First-principles data

Crystal; Space group; experiment; Theory; Remark; E_f [eV per atom]
tetragonal AuPt2Y2Ca; I4mm; -; PBEsol; -; -1.0
triclinic Cd3ZnP8; P1; -; PBEsol; -; -0.1
orthorhombic SrBa2O3; Immm; -; r2SCAN; -; -2.9
hexagonal lanthanum lutetium oxide; P63/mmc; -; r2SCAN; -; -3.8
triclinic SnInCuTe3Se; P1; -; rMS-RPBEl; doubtful: it includes the strain energy of another functional's geometry; -0.2
Ag2In; R3m; -; PBEsol; -; 0.0
orthorhombic MoTa2CN2; Ama2; -; r2SCAN-L; -; -0.8
post-aragonite SrCO3; Pmmn; SrCO3 (Pnma): formation enthalpy = -1218.4 kJ/mol (298 K); SevenNet-0 (machine-learned potential); -; -2.2
Ca2SnS4; Pbam; -; SevenNet-0 (machine-learned potential); -; -1.4
trigonal PtTiS2Se2; P-3m1; -; LDA; -; -0.9
hexagonal Ga3Ru2Sr; P6/mmm; -; PET-MAD-S 1.6 (machine-learned potential); -; -0.4
orthorhombic Au4K2Rb2SeS3; Imm2; -; LDA; doubtful: it includes the strain energy of another functional's geometry; -0.7
cubic InAuYLi; F-43m; -; HSE06; doubtful: it includes the strain energy of another functional's geometry; -0.7
orthorhombic SnPb4S3TeSe; Imm2; -; PBEsol; -; -0.5
tetragonal Bi4Zr4ZnMg3; I4mm; -; LDA; doubtful: it includes the strain energy of another functional's geometry; -0.4
InGa4As5; Imm2; -; PBEsol; -; -0.3
rhombohedral InHgPTe; R3m; -; PET-MAD-S 1.6 (machine-learned potential); -; -0.2
monoclinic YLiI4; C2/m; -; r2SCAN+D3(BJ); -; -1.8
Mg4SnSiO8; F-43m; -; rSCAN; doubtful: it includes the strain energy of another functional's geometry; -2.7
hexagonal AlHf2; P-62m; -; PET-MAD-S 1.6 (machine-learned potential); -; -0.2
tetragonal VLi2KO4; I-42m; -; HSE06; -; -2.3
K2HgSiS4; I-42m; -; PET-OMat-S (machine-learned potential); -; -0.8
trigonal Hf3SrBa2O9; P-3m1; -; MACE-MPA-0 (machine-learned potential); -; -3.5
TiRuAl; Cmcm; -; HSE06; -; -0.7
cubic InNiRhCd; F-43m; -; r2SCAN+rVV10; -; -0.2
B2NP; P-4m2; -; LDA; -; -0.6
triclinic SbClBr2; P1; -; PET-MAD-S 1.6+D3(BJ) (machine-learned potential); -; -0.9
Sc3CuAl3Si2; P-62m; -; optB88-vdW; doubtful: it includes the strain energy of another functional's geometry; -0.6
Heusler InPd2Ti; -; -; r2SCAN; -; -0.6
tetragonal BaNaOH; P4/nmm; -; RPA@r2SCAN; -; -1.5
tetragonal InCuNi2; I-4m2; -; PBEsol; -; 0.0
monoclinic Al3InN3As; Pm; -; HSE06; doubtful: it includes the strain energy of another functional's geometry; -0.7